First-principles data

crystal  space group  system  method  remark  result
LuTa3O9  P21/m  -  r2SCAN+rVV10  -  net spin moment 0.00 μB per atom
defect chalcopyrite ZnGa2Te4  -  -  DFT (r2SCAN)  -  cell volume per atom 30.8 A^3/atom
B2 RuSi  -  -  DFT (r2SCAN)  -  shear modulus G 122 GPa; Young modulus 321 GPa
TaOsSi  P-62m  -  DFT (r2SCAN)  -  ΔH_f -0.58 eV per atom
BiS2  C2/m  -  rev-vdW-DF2  -  cell volume per atom 24.0 A^3/atom
Hf3Ni3Zn2  P63/mcm  -  DFT (r2SCAN)  -  D_calc 11.49 g/cm^3; energy above the lowest-energy combination of other phases 28 meV/atom; energy of cohesion 4.95 eV per atom; total density of states (TDOS) at E_F 0.74 per eV per atom
In4Se3S  P63/mmc  -  r2SCAN+rVV10  -  shear modulus G 15 GPa; Young modulus 39 GPa
BiAuO2  C2/c  -  DFT (r2SCAN)  -  net spin moment 0.00 μB per atom
scheelite-type PrAsO4  -  -  hybrid DFT (HSE06)  4f levels left out  calculated E_gap 6.20 eV
Sr6Co4O13  Cmmm  -  DFT (r2SCAN)  -  ΔH_f -2.22 eV per atom
BaCu2O2  I41/amd  -  DFT (r2SCAN)  -  D_calc 5.97 g/cm^3; energy above the lowest-energy combination of other phases -4 meV/atom; energy of cohesion 4.58 eV per atom
Ag3Al5  Cm  -  r2SCAN+rVV10  -  shear modulus G 45 GPa; Young modulus 119 GPa
PoO2  Pbca  (001) slab  DFT (r2SCAN)  -  surface energy per unit area 0.47 J/m2
perovskite CaMoO3  -  -  DFT (PBEsol)  -  shear modulus G 76 GPa; Young modulus 200 GPa
Sn3Se4  R-3m  (0001) slab  the study of adsorption in HSE06 (starting from r2SCAN+rVV10's structures)  -  CO adsorption energy (HSE06) 0.01 eV
Hg5SeS4  P3m1  -  hybrid DFT (HSE06)  -  calculated smallest direct gap 0.08 eV; calculated band gap including spin-orbit coupling 0.00 eV